Computed values

- tantalum pentoxide (Ta2O5) (space group Pmmn), (010) slab, 6.5 Å thick film: PBEsol VBM depth below vacuum 5.64 eV
- zinc-blende mercury selenide (space group F-43m), (110) slab, 8.7 Å thick film: HSE06 VBM depth below vacuum 5.81 eV [experiment: HgSe (F-43m): ionisation energy = 5.8 eV (photoelectric threshold)]
- carbon (C), Si on a lattice site in a sheet, substitution level 1/32: PBEsol (remark: doubtful) VBM depth below vacuum 4.50 eV
- perovskite lanthanum scandate, (100) slab, 5.8 Å thick film: B3LYP VBM depth below vacuum 6.38 eV
- Bi1 Sb1 Se1 Te2 (space group R3m), 2D form, 2-layer stack: HSE06@PBE (remark: doubtful) VBM depth below vacuum 5.09 eV
- alpha-cristobalite germanium dioxide, (001) slab, 9.1 Å thick film: PW91 VBM depth below vacuum 8.14 eV
- ScBiSb2Te6, neutral Te vacancy (site 2 of 6) in a sheet, 20-atom cell: r2SCAN (remark: doubtful) VBM depth below vacuum 5.04 eV
- Mo2 S3 Se1 (space group Cm), 2D form, 1-layer: PBE (remark: doubtful) VBM depth below vacuum 5.52 eV
- As3 B1 In2 (space group Imm2), (100) slab, 5.9 Å thick film: PW91 VBM depth below vacuum 4.81 eV
- boron arsenide (BAs) (space group P63/mmc), 2D form, 1-layer: HSE06 VBM depth below vacuum 5.21 eV
- Al2 B1 In1 Sb4 (space group R3m), (11-20) slab, 8.4 Å thick film: LDA VBM depth below vacuum 4.88 eV
- monoclinic gallium oxide, (100) slab, 18.2 Å thick film: r2SCAN VBM depth below vacuum 7.40 eV
- arsenic nitride (AsN) (space group Cmc21), 2D form, 3-layer stack: HSE06@PBE VBM depth below vacuum 5.46 eV
- Br6 Cd1 Ge1 (space group R3), 2D form, 2-layer stack: LDA VBM depth below vacuum 6.82 eV
- Fe1 P1 Te3 (space group R-3), 2D form, 1-layer: rev-vdW-DF2 VBM depth below vacuum 4.93 eV
- Bi2Sb2SeTe5, neutral Bi-on-Sb antisite in a sheet, 20-atom cell: PW91 VBM depth below vacuum 5.19 eV